First-principles data

Q: What does r2SCAN meta-GGA give for tetragonal Ti₂MgSi₂ [P4/mbm, #127]?
A: The V/N is 16 Å³/atom.